Computed values

1. NiAg2CuO4 in P2/m, +0.5% biaxial strain in the (001) plane: PBEsol+DMFT calculated VBM–CBM gap 0.00 eV